Crystal; Case; Functional; Remark; q_Bader(attacked S) [e]; Bader effective charge of the departing S atom [e]; QTAIM charge of the molecule's O atom [e]; Bader effective charge of the H atom that undergoes transfer [e]
vitreous GeS2; reaction S-S + H2O → S-OH + H-S of one molecule with one S-S bond, at one 2.06 Å bond picked for a low transition state, with the attacked S bonded to 1 S and 1 Ge, and the leaving S to 1 S and 1 Ge at an angle of 106° to the bond, at the transition state; r2SCAN+rVV10; "a learned potential made the glass; other bonds change too"; -0.16; -0.75; -1.23; 0.61